Cu$_3$AsS$_4$ [P$\bar{4}$3m, cubic], Mo$_{As}$ defect, 1 out of 4 by PBEsol => DOS within ~0.4 eV of E$_F$ 0.332 states/eV per atom
SrGa6 [P4/mmm], neutral B interstitial, 28-atom cell by LDA => DOS within ~0.4 eV of E$_F$ 0.325 states/eV per atom
HfNiP [Pnma], neutral P vacancy, 24-atom cell by PBEsol => DOS within ~0.4 eV of E$_F$ 0.507 states/eV per atom
Ca$_4$Zn$_3$Sn [R$\bar{3}$m, rhombohedral], Au$_{Zn}$ defect (8-fold site), 1 out of 12 by HSE12s => DOS within ~0.4 eV of E$_F$ 0.525 states/eV per atom
Fe$_3$CoSn$_4$ [Im$\bar{3}$m, cubic] by WC (remark: not the ground state) => DOS within ~0.4 eV of E$_F$ 0.899 states/eV per atom, degree of spin polarisation around E$_F$ 11.48 %, max. atomic spin moment m$_s$ 0.536 μ_B, magneto-crystalline anisotropy energy per atom (positive values indicate an easy axis) 0.000 meV/atom, K$_u$ 0.000 MJ/m³, element-resolved orbital moment for the most magnetic element 0.016 μ_B
Sc$_3$SnN$_2$ [P6$_3$/mmc, hexagonal], P$_{N}$ defect, 1 out of 12 by HSE06 => DOS within ~0.4 eV of E$_F$ 0.197 states/eV per atom
Ti2Fe4AlGa [Pmma], Hf substituting for Ti (14-fold site), 25% Hf by LDA => DOS within ~0.4 eV of E$_F$ 0.995 states/eV per atom, degree of spin polarisation around E$_F$ -39.75 %, net spin magnetic moment per cell 5.908 μ_B, max. atomic spin moment m$_s$ 1.034 μ_B
WMn$_2$Pt$_9$ [P4/mmm, tetragonal], Vac$_{Mn}^{0}$ defect, supercell size: 24 atoms by r2SCAN => DOS within ~0.4 eV of E$_F$ 0.757 states/eV per atom, degree of spin polarisation around E$_F$ 15.86 %, net spin magnetic moment per cell 14.75 μ_B, max. atomic spin moment m$_s$ 4.159 μ_B
FeCoSi [P$\bar{6}$2m, hexagonal] by HSE06 => DOS within ~0.4 eV of E$_F$ 0.255 states/eV per atom, degree of spin polarisation around E$_F$ -19.08 %, max. atomic spin moment m$_s$ 2.783 μ_B
Ga$_2$Al$_4$N$_3$As$_3$ [P3m1, trigonal], Hg$_{Al}$ defect (next to 4 As), 1 out of 12 by PBEsol => DOS within ~0.4 eV of E$_F$ 0.152 states/eV per atom
LiIrF6 [R-3] by MS0 => DOS within ~0.4 eV of E$_F$ 0.445 states/eV per atom, degree of spin polarisation around E$_F$ -98.23 %, max. atomic spin moment m$_s$ 1.281 μ_B
ZrTiN [C2/m], neutral N interstitial, 36-atom cell by LDA => DOS within ~0.4 eV of E$_F$ 0.664 states/eV per atom
Ta4GaAlC2 [P-6m2], P substituting for C, 1 in 8 by r²SCAN+D3(BJ)-ATM+SOC => DOS within ~0.4 eV of E$_F$ 0.358 states/eV per atom
MgAu$_6$In [P$\bar{6}$m2, hexagonal], O$_{i}^{0}$ defect, supercell size: 24 atoms by HSE06 => DOS within ~0.4 eV of E$_F$ 0.225 states/eV per atom
WAl$_5$ [P6$_3$22, hexagonal], Pd$_{Al}$ defect (site 3 of 3), 1 out of 30 by r²SCAN+SOC (remark: doubtful: the average over energy may be far from the value at the Fermi level itself, and can even change the other way) => DOS within ~0.4 eV of E$_F$ 0.234 states/eV per atom
BaPtGe3 [I4mm], Cu substituting for Pt, 1 in 5 by r2SCAN => DOS within ~0.4 eV of E$_F$ 0.319 states/eV per atom